Simulation summary

compound; case; method; remark; result
Si-terminated RhSi(011) surface (MnP type, axes b < a < c) with adsorbed Rh atoms; 1.58 nm² cell; rev-vdW-DF2; "not checked against measurements; lies above a mixture of thinner and denser layers in rev-vdW-DF2"; "E_f per adsorbate at 2.5 nm⁻² (average, referenced to bulk Rh) 0.52 eV; E_f per adsorbate at 5.1 nm⁻² (average, referenced to bulk Rh) 0.48 eV"
CN adlayer on the Si/Ti-terminated Ti5Si3(0001) surface; 1.44 nm² cell; rev-vdW-DF2; "not checked against measurements; the surface itself rearranges; the program warned about an electronic state"; "Ē_f per adsorbate (θ = 5.6 nm⁻², zero of energy: CH4(g), NH3(g), H2(g)) 1.52 eV; Ē_f per adsorbate (θ = 11.1 nm⁻², zero of energy: CH4(g), NH3(g), H2(g)) 2.15 eV"